Computed values

| Formula | Symmetry | Case | Method | Remark | Result |
|---|---|---|---|---|---|
| monoclinic La4CoAg2 | C2/m | - | DFT-PBEsol | - | softest optical mode frequency at q = 0 (negative if unstable) 33.90 1/cm |
| Cs2PdS2 | Immm | on the lattice of Cs2PdSe2 | DFT-PBEsol | doubtful | hole eff. mass (directional harmonic avg.) 1.393 m0 |
| triclinic C14H16Cu2N8S4 | P-1 | under an applied pressure of 2 GPa | MN15 | - | computed energy band gap 3.4 eV |
| tetragonal Cu8Ge | I4/mmm | under an applied pressure of 20 GPa | DFT (r2SCAN) | - | D(E) averaged from about 0.2 eV below to about 0.2 eV above EF 0.256 states/eV per atom |
| orthorhombic SrPtH4 | Immm | +3.38% [001]/[100] shear strain | hybrid DFT (HSE06) | - | computed direct band gap 2.939 eV; hole eff. mass (directional harmonic avg.) 0.577 m0; E_strained − E_unstrained 0.528 meV per atom; shearing stress (τ) 0.404 GPa |
| tetragonal Ba2CaRuSe6 | I4/m | - | hybrid DFT (HSE06) | - | largest on-site spin moment 0.000 Bohr magnetons |
| monoclinic WPd2Se6 | C2/m | - | r²SCAN+rVV10 | - | D(E) averaged from about 0.2 eV below to about 0.2 eV above EF 0.620 states/eV per atom |
| tetragonal EuMg2Ge2 | I4/mmm | - | LDA+U+SOC | - | D(E) averaged from about 0.2 eV below to about 0.2 eV above EF 0.413 states/eV per atom; largest on-site spin moment 6.717 Bohr magnetons; largest orbital moment magnitude on any atom 0.025 Bohr magnetons |